Calculated properties

Compound & Space group & System & Theory & Remark & Result \\
\hline
heterogenite-3R (HCoO$_2$) & - & (10-10) surface plane, 5.8 Å slab & PET-MAD-S 1.6 (machine-learned potential) & - & E$_{surf}$ 2.76 J m-2 \\
SrLa$_5$Au$_6$ & Cmmm, no. 65 & (100) surface plane, 7.9 Å slab & PBEsol & - & N(E) within ~0.2 eV of E$_F$ 0.824 states/eV per atom \\
NiTaO$_4$ & I4$_1$md, no. 109 & (110) surface plane, 9.3 Å slab & PBEsol & - & electron affinity χ 6.82 eV \\
Sb$_2$SeTe$_2$ & P2$_1$/m, no. 11 & 2D sheet, 3 ML & HSE12s & - & electron affinity χ 4.43 eV \\
cubic ReO3 & Pm-3m & Br substituting for O, 1 in 24 & r2SCAN & doubtful & substitution energy E$_{sub}$ 3.92 eV \\
ZrTiPd & P4/mmm & (110) surface, 9.0 Å film & r2SCAN & - & E$_{surf}$ 1.88 J m-2 \\
Pt$_2$Au & I4/mmm, no. 139 & (110) surface plane, 9.9 Å slab & HSEsol & - & N(E) within ~0.2 eV of E$_F$ 0.775 states/eV per atom \\
CaMgAl & P-62m, no. 189 & (10-10) surface plane, 20.3 Å slab & WC & doubtful & N(E) within ~0.2 eV of E$_F$ 0.620 states/eV per atom \\
VMo$_4$ & C2/m, no. 12 & (010) surface plane, 8.7 Å slab & r2SCAN & - & work function Φ 4.57 eV \\
Nb2AlSb3 & P-4m2 & neutral He interstitial, 24-atom cell, from the pure elements & PET-MAD-S 1.6 (machine-learned potential) & - & defect formation energy 2.84 eV \\
MoAl4 & I4/m & (101) surface, 12.4 Å film & r2SCAN+SOC & doubtful: it includes the strain energy of another functional's geometry & E$_{surf}$ 1.69 J m-2 \\
V$_5$Mn$_6$Ge & Cmmm, no. 65 & (010) surface plane, 12.0 Å slab & r2SCAN & doubtful & total magnetic moment per atom 0.53 Bohr magnetons per atom \\